First-principles data

With ωB97X-D3(BJ), we obtain for gaseous SiH3CH2SiH2Me⁺ (doublet, cation of: 1,3-disilabutane) a Hirshfeld spin population on the CH2 group of 0.52 and a Hirshfeld spin population on the SiH3 group of 0.21.
Calculations on gaseous NEtMe (name: ethylmethylaminyl radical) with ωB97X-D3(BJ) yield a Hirshfeld spin population on the CH2 group of 0.12 and a Hirshfeld spin population on the N atom of 0.75.